{"formula": "ordered Zr3In0.5Al0.5", "sg": "Pm-3, No. 200", "xc": "r2SCAN meta-GGA", "per-atom electron population of the occupied Al(3p) states": 2.5, "mean energy of the filled aluminum 3p states measured from the Fermi level [eV]": -2.18}
{"formula": "Rb2LiTaTe4", "sg": "Fddd", "xc": "r2SCAN+rVV10", "per-atom electron population of the occupied Rb(4p) states": 6.0, "VBM-referenced center of mass of the occupied Rb 4p partial DOS [eV]": -11.36, "per-atom electron population of the occupied Ta(5d) states": 3.9, "VBM-referenced center of mass of the occupied Ta 5d partial DOS [eV]": -2.23, "per-atom electron population of the occupied Te(5s) states": 1.8, "VBM-referenced center of mass of the occupied Te 5s partial DOS [eV]": -10.30}
{"formula": "Pd3PtGe2", "sg": "Ibam, No. 72", "xc": "r2SCAN meta-GGA", "per-atom electron population of the occupied Ge(4p) states": 2.7, "mean energy of the filled germanium 4p states measured from the Fermi level [eV]": -4.64}
{"formula": "CsInSb", "sg": "C2/m, No. 12", "xc": "r2SCAN+rVV10", "per-atom electron population of the occupied Cs(5p) states": 5.9, "VBM-referenced center of mass of the occupied Cs 5p partial DOS [eV]": -9.93, "per-atom electron population of the occupied In(5s) states": 1.2, "VBM-referenced center of mass of the occupied In 5s partial DOS [eV]": -5.61, "per-atom electron population of the occupied In(5p) states": 1.9, "per-atom electron population of the occupied Sb(5s) states": 1.6}
{"formula": "TiMnAl", "sg": "Amm2, No. 38", "xc": "r2SCAN meta-GGA", "per-atom electron population of the occupied Ti(3d) states": 2.9, "mean energy of the filled titanium 3d states measured from the Fermi level [eV]": -1.40, "per-atom electron population of the occupied Mn(3d) states": 5.7, "mean energy of the filled manganese 3d states measured from the Fermi level [eV]": -2.65, "per-atom electron population of the occupied Al(3p) states": 2.6, "mean energy of the filled aluminum 3p states measured from the Fermi level [eV]": -3.22}
{"formula": "BaCu2Ga2", "sg": "I4/mmm", "xc": "r2SCAN meta-GGA", "per-atom electron population of the occupied Ga(4p) states": 2.7, "mean energy of the filled gallium 4p states measured from the Fermi level [eV]": -2.28}
{"formula": "VSbF2", "sg": "C2/m", "xc": "r2SCAN+U+rVV10", "per-atom electron population of the occupied V(3d) states": 3.4, "mean energy of the filled vanadium 3d states measured from the Fermi level [eV]": -1.74, "per-atom electron population of the occupied Sb(5s) states": 1.9, "mean energy of the filled antimony 5s states measured from the Fermi level [eV]": -8.83, "per-atom electron population of the occupied Sb(5p) states": 3.1, "mean energy of the filled antimony 5p states measured from the Fermi level [eV]": -2.48}
{"formula": "C12H22ClNO4", "sg": "P21, No. 4", "xc": "r2SCAN+rVV10", "per-atom electron population of the occupied C(2p) states": 2.8, "VBM-referenced center of mass of the occupied C 2p partial DOS [eV]": -4.61, "per-atom electron population of the occupied H(1s) states": 0.7, "VBM-referenced center of mass of the occupied H 1s partial DOS [eV]": -4.82, "per-atom electron population of the occupied O(2p) states": 4.6, "VBM-referenced center of mass of the occupied O 2p partial DOS [eV]": -3.61}
{"formula": "SrMg3In2", "sg": "C2/m, No. 12", "xc": "r2SCAN meta-GGA", "per-atom electron population of the occupied In(5s) states": 1.6, "mean energy of the filled indium 5s states measured from the Fermi level [eV]": -5.53, "per-atom electron population of the occupied In(5p) states": 3.5, "mean energy of the filled indium 5p states measured from the Fermi level [eV]": -1.72}
{"formula": "Ag5OF4", "sg": "I4/m, No. 87", "xc": "r2SCAN meta-GGA", "per-atom electron population of the occupied Ag(4d) states": 9.8, "mean energy of the filled silver 4d states measured from the Fermi level [eV]": -2.29, "per-atom electron population of the occupied O(2p) states": 5.0, "mean energy of the filled oxygen 2p states measured from the Fermi level [eV]": -3.60, "per-atom electron population of the occupied F(2p) states": 5.7, "mean energy of the filled fluorine 2p states measured from the Fermi level [eV]": -4.46}
{"formula": "W6B4C", "sg": "Pbam, No. 55", "xc": "r2SCAN meta-GGA", "per-atom electron population of the occupied W(5d) states": 4.9, "mean energy of the filled tungsten 5d states measured from the Fermi level [eV]": -4.20, "per-atom electron population of the occupied B(2p) states": 2.5, "mean energy of the filled boron 2p states measured from the Fermi level [eV]": -5.53, "per-atom electron population of the occupied C(2p) states": 3.3, "mean energy of the filled carbon 2p states measured from the Fermi level [eV]": -6.27}
{"formula": "RbKTlCl3", "sg": "P21/m, No. 11", "xc": "r2SCAN+rVV10", "per-atom electron population of the occupied Tl(6p) states": 0.8, "per-atom electron population of the occupied Cl(3p) states": 5.7, "VBM-referenced center of mass of the occupied Cl 3p partial DOS [eV]": -1.43}
{"formula": "C15H16INO", "sg": "P-1, No. 2", "xc": "r2SCAN+rVV10", "per-atom electron population of the occupied C(2p) states": 2.8, "VBM-referenced center of mass of the occupied C 2p partial DOS [eV]": -5.44, "per-atom electron population of the occupied H(1s) states": 0.7, "VBM-referenced center of mass of the occupied H 1s partial DOS [eV]": -6.10, "per-atom electron population of the occupied O(2p) states": 4.1, "VBM-referenced center of mass of the occupied O 2p partial DOS [eV]": -4.96}
{"formula": "minium (Pb3O4)", "xc": "r2SCAN meta-GGA", "per-atom electron population of the occupied Pb(6s) states": 1.5, "VBM-referenced center of mass of the occupied Pb 6s partial DOS [eV]": -6.13, "per-atom electron population of the occupied Pb(6p) states": 1.0, "VBM-referenced center of mass of the occupied Pb 6p partial DOS [eV]": -2.78, "per-atom electron population of the occupied O(2p) states": 4.9, "VBM-referenced center of mass of the occupied O 2p partial DOS [eV]": -2.31}
{"formula": "Yb4Mg3H14", "sg": "P-62m, No. 189", "xc": "r2SCAN meta-GGA", "per-atom electron population of the occupied Yb(5d) states": 1.8, "VBM-referenced center of mass of the occupied Yb 5d partial DOS [eV]": -4.95, "per-atom electron population of the occupied Yb(4f) states": 13.8, "VBM-referenced center of mass of the occupied Yb 4f partial DOS [eV]": -0.13, "per-atom electron population of the occupied H(1s) states": 1.3, "VBM-referenced center of mass of the occupied H 1s partial DOS [eV]": -5.22}
{"formula": "L12 Fe3Al", "sg": "Pm-3m", "xc": "r2SCAN meta-GGA", "per-atom electron population of the occupied Fe(3d) states": 6.8, "mean energy of the filled iron 3d states measured from the Fermi level [eV]": -2.65, "per-atom electron population of the occupied Al(3p) states": 2.6, "mean energy of the filled aluminum 3p states measured from the Fermi level [eV]": -3.96}